First-principles data

orthorhombic Ru3Rh (space group Pmm2, orthorhombic)
functional: MACE-MPA-0 (machine-learned potential)
volume: 13.9 Å³ per atom

monoclinic La4OsRhFe2Si8 (space group Cm, monoclinic), biaxial ε∥ = +1.5%, (001) plane
functional: PET-OMat-S (machine-learned potential)
volume: 19.0 Å³ per atom

orthorhombic KCO2H (space group Cmcm, orthorhombic), biaxial ε∥ = -1%, (100) plane
functional: r2SCAN
volume: 13.5 Å³ per atom

tetragonal ZrCrW (space group P-4m2, tetragonal)
functional: r2SCAN
volume: 16.8 Å³ per atom